Computed values

| crystal | symmetry | case | theory | remark | result |
|---|---|---|---|---|---|
| scandium zirconium nitride (Sc2ZrN3) | Immm | - | r2SCAN | - | ρ 5.34 g/cm^3; decomposition energy (negative if stable) -1 meV/atom; E_coh 6.82 eV atom⁻¹; total DOS at the Fermi energy 0.19 per eV per atom |
| potassium silver sulfide (K2Ag4S3) | C2/m | - | HSE06 | - | computed band gap 0.89 eV |
| uranium zirconium nitride (UZr2N3) | P-3m1 | - | r2SCAN | - | bulk modulus K 235 GPa |
| yttrium nickel aluminum silicide (Y2NiAl4Si2) | I4/mmm | (001)-oriented surface | the study of adsorption in the RPA (on RPBE's orbitals and structures) | - | ΔE_RPA(top − best non-top site) for CO 0.31 eV |
| Mo2Te3Se | P3m1 | (0001) surface, against: water | r2SCAN+rVV10 | edges about 0.4 eV higher on a face of like energy | semilocal ionization energy 5.06 eV; electron affinity (semilocal DFT) 4.39 eV |
| Zn2FeAl3O8 | R-3m | - | r2SCAN | - | total magnetic moment per atom 0.00 Bohr magnetons per atom |
| TiMn6Sn6 | P6/mmm | - | r2SCAN | the magnetic order is undecided | total magnetic moment per atom 0.00 Bohr magnetons per atom |
| Ag2CuSbTe4 | I-42m | (116)-oriented surface | r2SCAN+rVV10 | perhaps lowered by a distortion | surface energy γ 0.43 J/m^2 |
| Ba-Ca-Zn compound Ba3CaZn2 | P4mm | - | r2SCAN+rVV10 | - | elastic shear modulus 10 GPa; E-modulus 26 GPa |
| perovskite TlCrO3 | - | - | r2SCAN+U+rVV10 | - | ΔE_f -1.63 eV atom⁻¹ |
| KGd(CO3)2 | P3m1 | (01-12)-oriented surface | r2SCAN | - | surface energy γ 0.35 J/m^2 |
| Hf-Mo-Hg compound Hf2MoHg | P4/mmm | - | r2SCAN | - | elastic shear modulus 51 GPa; E-modulus 137 GPa |
| titanium aluminum antimonide (Ti2AlSb3) | P-4m2 | (111)-oriented surface | r2SCAN | - | surface energy γ 0.96 J/m^2 |
| BiO(CH4N2)(CH4PO3N2)(CH5PO3N2)2(OH)2 | P1 | gap: HSE06, wavelength: 589, thickness: 500 | r2SCAN with independent particles and HSE06's gap | - | spread in the absorption edge across light polarizations 0.33 eV; optical absorption coefficient α at 589 nm 0.00 per μm; photovoltaic efficiency limit for an absorber thickness of 500 nm 0.2 %; independent-particle electronic dielectric constant 2.87; Abbe number V_d 25.1 |
| Sr3ZrSn12O16 | P1 | - | r2SCAN | - | volume 18.8 A^3/atom |
| bismuth titanium niobium oxide (BiTiNbO6) | Pna2_1 | - | r2SCAN+U | - | ΔE_f -2.69 eV atom⁻¹ |